Simulation summary

Formula & Space group & Theory & Remark & ΔE$_{mix}$ vs. Fdd2 SnSe$_{2}$ and Fdd2 HfSe$_{2}$ [meV atom⁻¹] \\
\hline
HfSn5Se12 & C2 & GGA-PBEsol & doubtful: the cell and its end members may not have kept one structure & 48.20 \\